First-principles data

Task: estimate the HSE06 result for Mg2PbSnTe4 (P2/m).
Answer: ΔE_f -0.6 eV per atom

Q: What does r2SCAN give for Ba₁₀LaEu (I4/mmm, no. 139)?
A: The atomic volume is 61 A^3/atom.